Simulation summary

PBEsol run on Pb₂AsTaO₆ in Amm2, orthorhombic, using the Pb₂SbTaO₆ cell parameters finished: m_e* = 0.57 m_0
PBE run on body-centered cubic W (remark: doubtful) finished: electronic density of states near the Fermi level (within about 0.2 eV) = 0.462 states/eV per atom
rSCAN run on beta-SrSi₂ finished: electronic density of states near the Fermi level (within about 0.2 eV) = 0.269 states/eV per atom
PBEsol run on Pb₂ZrSnO₆ in Pmm2, orthorhombic, biaxial ε_∥ = +3.6%, (010) plane finished: unit cell dimension a = 4.257 angstrom, b lattice parameter = 7.995 angstrom, c = 4.344 angstrom, ρ = 8.091 g/cm3, average nearest-neighbour interatomic distance = 2.126 angstrom, minimum first-shell distance around Zr = 1.967 angstrom
PBEsol run on Ba₂NbSnO₆ in P4/mmm, tetragonal (remark: doubtful) finished: longest O–neighbour distance in the first coordination sphere = 2.200 angstrom
CHGNet 0.3.0 (machine-learned potential) run on MgZnO₂ in R-3m, rhombohedral, biaxial ε_∥ = +2%, (0001) plane finished: strain-induced change in total energy = 6.723 meV atom⁻¹, ⟨σ_∥⟩ (tension positive) = 5.133 GPa
PBE run on Mg2Cd2HgSe5 in P3m1 finished: E_f = -0.8 eV atom⁻¹
PBE run on Cu₂SnF₆ in P-31m, trigonal finished: largest local spin magnetic moment μ_spin = 0.100 Bohr magnetons
PBE run on Nd₂Zn₃Tl₃ in Pmmm, orthorhombic, biaxial ε_∥ = +1.6%, (010) plane finished: net magnetization = 0.9 Bohr magnetons per atom
PBE run on Ba₂ScTaO₆ in P4/mmm, tetragonal finished: unit cell dimension a = 4.139 angstrom, c = 8.423 angstrom, ρ = 6.865 g/cm3, average nearest-neighbour interatomic distance = 2.190 angstrom
PBEsol run on Sr₂SnRuO₆ in I4/m, tetragonal (remark: doubtful: it includes the strain energy of another functional's geometry) finished: E_f = -2.0 eV atom⁻¹
PBE run on Sr₄SeS₃ in Pm-3m, cubic finished: computed smallest direct gap = 2.356 eV
PBE+D3(BJ) run on WMoS₄ in P-6m2, hexagonal finished: m_e* = 0.55 m_0
PBEsol run on InNbO₂Te₂ in P2₁, monoclinic, under uniaxial strain of -1% in the [001] direction finished: average volume per atom = 20 Å3/atom
PBE run on TiTaNb₅N₇ in I4mm, tetragonal, at p = 4 GPa finished: dilatation ΔV/V = -1.281 %
PBEsol run on MoSi2-type Hf₂Cu in I4/mmm, tetragonal, biaxial ε_∥ = +1.6%, (001) plane finished: lowest q = 0 optical phonon frequency ν_opt (minus sign if imaginary) = 125.2 1/cm